MgFeRh4Al2 (P4/mmm) / DFT (r2SCAN) / single-crystal elastic constant C11 345 GPa / single-crystal elastic constant C12 116 GPa / single-crystal elastic constant C13 123 GPa / single-crystal elastic constant C33 324 GPa / single-crystal elastic constant C44 116 GPa / single-crystal elastic constant C66 101 GPa
Cu2HgSnTe2Se2 (Fmm2) / r2SCAN+rVV10 / single-crystal elastic constant C11 91.5 GPa / single-crystal elastic constant C12 31.2 GPa / single-crystal elastic constant C13 47.7 GPa / single-crystal elastic constant C22 87.2 GPa / single-crystal elastic constant C23 49.2 GPa / single-crystal elastic constant C33 72.8 GPa
MgPd5Ga (P4/mmm) / DFT (r2SCAN) / single-crystal elastic constant C11 194 GPa / single-crystal elastic constant C12 96.8 GPa / single-crystal elastic constant C13 136 GPa / single-crystal elastic constant C33 150 GPa / single-crystal elastic constant C44 59.2 GPa / single-crystal elastic constant C66 48.5 GPa
LaPdAu11 (C2/m) / DFT (r2SCAN) / single-crystal elastic constant C46 -3.3 GPa
Sc4CoZn3 (P4/mmm) / DFT (r2SCAN) / single-crystal elastic constant C11 134 GPa / single-crystal elastic constant C12 58.9 GPa / single-crystal elastic constant C13 65.0 GPa / single-crystal elastic constant C33 125 GPa / single-crystal elastic constant C44 73.1 GPa / single-crystal elastic constant C66 69.0 GPa
Ag2SeO3 (P2_1/c) / DFT (r2SCAN) / single-crystal elastic constant C11 65.4 GPa / single-crystal elastic constant C12 42.1 GPa / single-crystal elastic constant C13 36.9 GPa / single-crystal elastic constant C22 58.6 GPa / single-crystal elastic constant C23 43.1 GPa / single-crystal elastic constant C33 48.3 GPa
MnPd6Ga2 (C2/m) / DFT (r2SCAN) / single-crystal elastic constant C46 -13.7 GPa
SmCuSb2 (P4/nmm) / DFT (r2SCAN) / single-crystal elastic constant C11 133 GPa / single-crystal elastic constant C12 52.7 GPa / single-crystal elastic constant C13 58.3 GPa / single-crystal elastic constant C33 86.2 GPa / single-crystal elastic constant C44 27.5 GPa / single-crystal elastic constant C66 52.8 GPa
Hf2Cd (I4/mmm) / DFT (r2SCAN) / single-crystal elastic constant C11 196 GPa / single-crystal elastic constant C12 24.2 GPa / single-crystal elastic constant C13 71.9 GPa / single-crystal elastic constant C33 122 GPa / single-crystal elastic constant C44 70.5 GPa / single-crystal elastic constant C66 19.7 GPa
CsNa2NpO5 (Immm) / DFT (r2SCAN) (remark: elastically unstable) / single-crystal elastic constant C11 129 GPa / single-crystal elastic constant C12 32.2 GPa / single-crystal elastic constant C13 36.4 GPa / single-crystal elastic constant C22 109 GPa / single-crystal elastic constant C23 30.5 GPa / single-crystal elastic constant C33 72.2 GPa
Cs3Cu2Br5 (Pnma) / r2SCAN+rVV10 / single-crystal elastic constant C11 27.4 GPa / single-crystal elastic constant C12 10.7 GPa / single-crystal elastic constant C13 8.0 GPa / single-crystal elastic constant C22 32.1 GPa / single-crystal elastic constant C23 8.5 GPa / single-crystal elastic constant C33 28.5 GPa
AuF (Pnma) / r2SCAN+rVV10 / single-crystal elastic constant C44 10.2 GPa / single-crystal elastic constant C55 17.7 GPa / single-crystal elastic constant C66 70.0 GPa
Sr3Ag4Al2 (C2/m) / DFT (r2SCAN) / single-crystal elastic constant C11 56.7 GPa / single-crystal elastic constant C12 29.9 GPa / single-crystal elastic constant C13 27.9 GPa / single-crystal elastic constant C22 88.0 GPa / single-crystal elastic constant C23 23.2 GPa / single-crystal elastic constant C33 67.6 GPa
Ti4NiAl11 (P4mm) / DFT (r2SCAN) / single-crystal elastic constant C11 222 GPa / single-crystal elastic constant C12 72.9 GPa / single-crystal elastic constant C13 67.0 GPa / single-crystal elastic constant C33 213 GPa / single-crystal elastic constant C44 94.4 GPa / single-crystal elastic constant C66 114 GPa
ScCrS3 (R-3) / DFT (r2SCAN) / single-crystal elastic constant C15 2.7 GPa
Pt2GaSn (P-6m2) / DFT (r2SCAN) / single-crystal elastic constant C11 179 GPa / single-crystal elastic constant C12 143 GPa / single-crystal elastic constant C13 97.9 GPa / single-crystal elastic constant C33 335 GPa / single-crystal elastic constant C44 62.0 GPa
TaMoC (C2/m) / DFT (r2SCAN) / single-crystal elastic constant C44 135 GPa / single-crystal elastic constant C55 135 GPa / single-crystal elastic constant C66 178 GPa / single-crystal elastic constant C15 27.2 GPa / single-crystal elastic constant C25 3.3 GPa / single-crystal elastic constant C35 -22.3 GPa
La2O2(SO4) (C2/c) / DFT (r2SCAN) / single-crystal elastic constant C46 -7.0 GPa
La3PO3 (C2/m) / DFT (r2SCAN) / single-crystal elastic constant C11 124 GPa / single-crystal elastic constant C12 54.0 GPa / single-crystal elastic constant C13 74.6 GPa / single-crystal elastic constant C22 166 GPa / single-crystal elastic constant C23 67.9 GPa / single-crystal elastic constant C33 120 GPa
Sr5Sn4 (C2/m) / DFT (r2SCAN) / single-crystal elastic constant C46 0.4 GPa
ScCoGa5 (P4/mmm) / DFT (r2SCAN) / single-crystal elastic constant C11 203 GPa / single-crystal elastic constant C12 40.4 GPa / single-crystal elastic constant C13 66.8 GPa / single-crystal elastic constant C33 192 GPa / single-crystal elastic constant C44 58.7 GPa / single-crystal elastic constant C66 47.7 GPa
C10H16Cl4N6Pd (P-1) / r2SCAN+rVV10 / single-crystal elastic constant C44 8.2 GPa / single-crystal elastic constant C55 6.3 GPa / single-crystal elastic constant C66 7.7 GPa / single-crystal elastic constant C14 5.8 GPa / single-crystal elastic constant C15 1.7 GPa / single-crystal elastic constant C16 -3.6 GPa
Nb4WMo5 (P4/mmm) / DFT (r2SCAN) / single-crystal elastic constant C11 421 GPa / single-crystal elastic constant C12 150 GPa / single-crystal elastic constant C13 147 GPa / single-crystal elastic constant C33 417 GPa / single-crystal elastic constant C44 66.3 GPa / single-crystal elastic constant C66 73.6 GPa
C6H6KNaO7 (P-1) / r2SCAN+rVV10 / single-crystal elastic constant C24 8.8 GPa / single-crystal elastic constant C25 6.8 GPa / single-crystal elastic constant C26 9.3 GPa / single-crystal elastic constant C34 10.9 GPa / single-crystal elastic constant C35 6.9 GPa / single-crystal elastic constant C36 9.5 GPa
C10H7BF2N2O2 (P-1) / r2SCAN+rVV10 / single-crystal elastic constant C45 -1.8 GPa / single-crystal elastic constant C46 -1.8 GPa / single-crystal elastic constant C56 -0.4 GPa
TbPtSn (Pnma) / DFT (r2SCAN) / single-crystal elastic constant C44 54.7 GPa / single-crystal elastic constant C55 45.3 GPa / single-crystal elastic constant C66 43.8 GPa
Pd3Te4 (Fd-3m) / r2SCAN+rVV10 / single-crystal elastic constant C11 104 GPa / single-crystal elastic constant C12 76.8 GPa / single-crystal elastic constant C44 17.4 GPa
MnGaAlO4 (Cmcm) / r2SCAN+U / single-crystal elastic constant C44 38.2 GPa / single-crystal elastic constant C55 21.0 GPa / single-crystal elastic constant C66 53.6 GPa
YPt8P2 (C2/m) / DFT (r2SCAN) / single-crystal elastic constant C11 257 GPa / single-crystal elastic constant C12 179 GPa / single-crystal elastic constant C13 166 GPa / single-crystal elastic constant C22 263 GPa / single-crystal elastic constant C23 158 GPa / single-crystal elastic constant C33 250 GPa
HgAs2O6 (P-31m) / DFT (r2SCAN) / single-crystal elastic constant C11 320 GPa / single-crystal elastic constant C12 151 GPa / single-crystal elastic constant C13 79.1 GPa / single-crystal elastic constant C33 165 GPa / single-crystal elastic constant C44 17.4 GPa / single-crystal elastic constant C15 -0.4 GPa
SrMg3Cu8 (R3m) / DFT (r2SCAN) / single-crystal elastic constant C11 143 GPa / single-crystal elastic constant C12 68.8 GPa / single-crystal elastic constant C13 56.0 GPa / single-crystal elastic constant C33 116 GPa / single-crystal elastic constant C44 30.2 GPa / single-crystal elastic constant C14 -5.7 GPa
SrPbCdO2Br2 (Cm) / DFT (r2SCAN) / single-crystal elastic constant C44 18.8 GPa / single-crystal elastic constant C55 14.5 GPa / single-crystal elastic constant C66 18.5 GPa / single-crystal elastic constant C15 -5.7 GPa / single-crystal elastic constant C25 -0.8 GPa / single-crystal elastic constant C35 -3.8 GPa